First-principles data

- the gas-phase oxidative addition IrCp(CO) + SiH4 → IrH(SiH3)Cp(CO): ωB97X-D3(BJ) Hirshfeld charge of the iridium atom in the product 0.06 e
- rock salt magnesium monoxide, As substitutional on O, charge +1, 2 unpaired electrons, no free-carrier scattering, 1e20 defects/cm³: HSE06 (partly with r2SCAN force constants) + T-matrix and Boltzmann transport (remark: the same calculation in r2SCAN missed its lab check on dopants that give free carriers; leaves out scattering by the defect's spin or reorientation) mean phonon-defect scattering rate τ⁻¹ at 2 THz from the mass perturbation V_M alone 0.63 ns⁻¹, mean phonon-defect scattering rate τ⁻¹ at 3 THz from the mass perturbation V_M alone 4.4 ns⁻¹, mean phonon-defect scattering rate τ⁻¹ at 4 THz from the mass perturbation V_M alone 24 ns⁻¹, mean phonon-defect scattering rate τ⁻¹ at 6 THz from the mass perturbation V_M alone 180 ns⁻¹, mean phonon-defect scattering rate τ⁻¹ at 8 THz from the mass perturbation V_M alone 32 ns⁻¹, mean phonon-defect scattering rate τ⁻¹ at 12 THz from the mass perturbation V_M alone 19 ns⁻¹
- clean (0001)-oriented α-Al2O3 surface, intact adsorbed SiF4, coverage 0.73 per nm²: r2SCAN on r2SCAN+rVV10 geometries (remark: partly dissociated, with a bond stretched by over 18%; a bond of the surface opens) ΔE_vac relative to the adsorbate-free surface 0.41 eV
- cobalt disilicide (CoSi2) in Fm-3m, Si vacancy (V_Si) diffusion, self-diffusion, rich limits set by the pure elements or spontaneous vacancies, ignoring other compounds: RPBE on r2SCAN geometries (remark: the same calculation in r2SCAN missed its lab check; an upper bound; diffusion in real samples may be far faster) diffusion activation energy at the equilibrium vacancy concentration under Co-rich conditions 3.06 eV, diffusion activation energy at the equilibrium vacancy concentration under Si-rich conditions 3.68 eV
- monocation [Pt(NH3)2(OH)(H2O)]⁺ in water solution, square planar, singlet: ωB97M-V/SMD//B3LYP-D4 with 12 explicit outer waters total outer-water charge (IAO) 0.10 e
- HfCl4 adsorption on OH- and H-covered Si(100)-2×1, one OH and one H per dimer, all OH on the same side of the row, coverage 0.85 per nm², intact: HSE06-D3//r2SCAN+rVV10 (remark: not checked against measurements) adsorption energy (negative if bound) -1.36 eV
- CH3CH(C)NCHCNC(CH2)CH2/Ni(111) adsorption system: rev-vdW-DF2 q_Bader(ads) -1.20 e, work function change upon adsorption at one adsorbate per 1.32 nm² -0.83 eV, largest harmonic frequency of the adsorbed species 3081 cm^-1
- hexagonal La2O3 in P-3m1, vacancy of O, charge -1, spin 1/2, on the O site with 6 La at a mean 2.73 Å, about C3v symmetry, nucleus: La with 6 O at 2.34 to 2.73 Å, 6.13 Å from the atom with the most spin, mean of 3 alike: DFT-HSE06 (remark: hardly checked against measurements for such a metal; this charge is never the stable one; the defect's images may have set the spin's place; the orbital term is left out, and may be large; the isotropic part lacks core polarization) eigenvalue of the ¹³⁹La hyperfine interaction tensor with the smallest absolute value -6.35 MHz, middle eigenvalue of the ¹³⁹La hyperfine interaction tensor (ordered by absolute value) -6.78 MHz, largest-magnitude principal value of the HFC tensor A(¹³⁹La) -8.75 MHz
- gaseous Ga(EtCp), name: (ethylcyclopentadienyl)gallium: ωB97M-V without VV10//ωB97X-D3(BJ) magnitude of the dipole moment 0.34 D
- the gas-phase reaction CH3NHCN → CH2NCN + H2: transition-state theory on ωB97M(2)//PBE0-D3(BJ) with Lindemann falloff (remark: the same calculation in ωB97M-V missed its lab check on main-group rates) log₁₀ of the unimolecular rate constant k_uni (s⁻¹) at 300 °C in 100 Pa of N2 -23.9
- tetragonal P42/nmc phase of Hf0.5Zr0.5O2 with Y on 6.25% of the cation sublattice, 1.56% of O sites vacant for charge compensation and a further 3.12% vacant without compensation, stress-free, one quasi-random Hf15Zr15Y2O61 cell: DFT (LDA) (remark: not checked against measurements) tr(ε_∞)/3 5.81
- P2O5-SiO2 glass with an atomic ratio Si:P of 8:1 (model composition Si32P4O74), reaction P-O + HF → P-F + H-O of one molecule with one P-O bond, at one 1.57 Å bond picked as typical, with the attacked P bonded to 4 O, and the leaving O to 1 P and 1 Si at an angle of 132° to the bond: PBE0-D3(BJ) on r2SCAN+rVV10 geometries (remark: barely checked against measurements; the glass is a bond-switching model; other bonds change too; probably about 0.2 eV too low, to judge by coupled cluster on molecules; the highest of 2 saddles; the H passes by way of another atom; a higher saddle may lie on the way) energy of the activated complex relative to the free gas and the bare glass 1.06 eV, transition-state energy above the molecule's lowest state beside the bond 1.27 eV
- chlorine incorporated in place of oxygen in the amorphous InGaZnO4 network, at an O site originally bonded to Ga at 1.83 Å, Zn at 1.93 Å, Zn at 1.96 Å: DFT-r2SCAN (remark: a learned potential made the glass; not checked against measurements; one site in one model; in a larger cell the conduction band may take its electrons; includes a lasting rearrangement of the glass) (1+/1-) defect level below the bottom of the conduction band -1.26 eV
- an O vacancy in amorphous In-Ga-Zn oxide (In:Ga:Zn = 3:1:1), mean over samples: DD-PBE0 (remark: a learned potential made the glass; not checked against measurements) long-range diffusion barrier relative to the most stable site, q = +2 1.39 eV
- interstitial fluorine in amorphous indium gallium zinc oxide (In:Ga:Zn = 1:1:4), at a site where it rests at charge -1 as a fluoride ion, with F bonded to Zn at 2.04 Å, Zn at 2.26 Å, Zn at 2.43 Å, In at 2.50 Å, Fermi level at the conduction band minimum, against ½F2: HSE06 (relaxed in HSE06) (remark: a learned potential made the glass; not checked against measurements; one site in one model) E_form, charge state -1 -3.34 eV
- an isolated pair of neutral He and Rh atoms, lowest electronic state found, classical scattering by the repulsive part of the potential, by centre-of-mass energy: scalar-relativistic PBE0 (remark: not checked against measurements) transport cross section at 100 eV 1.50 Å², transport cross section at 300 eV 0.789 Å², transport cross section at 1000 eV 0.333 Å², transport cross section at 3000 eV 0.119 Å²